Q: What does r2SCAN give for Ag at a Σ17(530)[001] STGB of bcc Mo (substitutional at the most open Mo site, one solute per 0.87 nm²) (remark: this method missed its lab check)?
A: The energy change on moving the solute from a substitutional site in bulk Mo to the segregation site is -0.81 eV.